the Fm-3m TaC(100)/Pmn21 Cu2ZnSiS4(110) interface was studied in r2SCAN+rVV10 with HSE06 band edges (remark: this method failed a lab check: a barrier's change between two metals on one substrate), where its n-type Schottky barrier equals 1.13 eV and its p-type Schottky barrier equals 1.57 eV.

Within r2SCAN+rVV10, P6222 NbSi2(10-10)/F-43m CdTe(110) is found to have a shortest film–substrate distance of 2.69 Å and an interface dipole Δ of -0.90 eV.

Within HSE06 + SOC, the CdxMg1−xS (x = 0.0625)/HgxZn1−xS (x = 0.5) interface, (110) orientation, at the in-plane lattice constant of GaAs is found to have a conduction-band offset (Hg0.5Zn0.5S minus Cd0.0625Mg0.9375S) of -1.535 eV, a valence-band offset (Cd0.0625Mg0.9375S minus Hg0.5Zn0.5S) of -1.156 eV, a calculated band gap of Cd0.0625Mg0.9375S of 4.265 eV and a calculated band gap of Hg0.5Zn0.5S of 1.574 eV.

Within r2SCAN+rVV10, Fm-3m NbN(100)/C2/m Lu2Si2O7(110) (remark: this method failed a lab check: work of separation) is found to have a work of separation W_sep of 1.25 J/m².

the AlxGa1−xAs (x = 0.3125)/InxAl1−xAs (x = 0.125) interface, (001) orientation, at the in-plane lattice constant of GaAs was studied in HSE06 + SOC, where its conduction-band offset (In0.125Al0.875As minus Al0.3125Ga0.6875As) equals -0.110 eV, its valence-band offset (Al0.3125Ga0.6875As minus In0.125Al0.875As) equals 0.261 eV, its calculated band gap of Al0.3125Ga0.6875As equals 1.718 eV and its calculated band gap of In0.125Al0.875As equals 1.869 eV.

the InAs1−xPx (x = 0.875)/InP interface, (001) orientation, at the in-plane lattice constant of In0.875Ga0.125P was studied in HSE06 + SOC, where its conduction-band offset (InP minus InAs0.125P0.875) equals 0.058 eV, its valence-band offset (InAs0.125P0.875 minus InP) equals 0.096 eV, its calculated band gap of InAs0.125P0.875 equals 1.246 eV and its calculated band gap of InP equals 1.400 eV.

Within r2SCAN with HSE06 band edges, a TaIr contact to AlN(000-1) (remark: this method failed its lab check) is found to have an n-type Schottky barrier of 2.81 eV and a p-type Schottky barrier of 2.80 eV.

the Cu(001)/rutile-structured IrO2(101) interface was studied in r2SCAN+rVV10, where its work of separation W_sep equals 2.41 J/m², its work of adhesion (capped at twice the metal surface energy) equals 2.41 J/m², its θ_c equals 79 deg and its interfacial spacing d equals 1.53 Å.

Pnma MoO3(100)/Pm-3m PbTiO3(110) was studied in r2SCAN+rVV10, where its work of separation W_sep equals 0.27 J/m², its shortest film–substrate distance equals 2.73 Å and its interface dipole Δ equals 0.72 eV.

Within r2SCAN meta-GGA, an IrGa contact to SiGe(001) is found to have a specific interfacial energy of 0.40 J/m².

amorphous SiO2/largely crystalline HfO2 with an oxide layer of 50% Sr and 50% Ti was studied in r2SCAN with HSE06's opening (remark: a learned potential made the glass), where its calculated slab E_g equals 4.408 eV.

Pm-3m SmRh(110)/I41/amd HfSiO4(110) was studied in r2SCAN+rVV10, where its shortest film–substrate distance equals 2.25 Å and its interface dipole Δ equals -0.93 eV.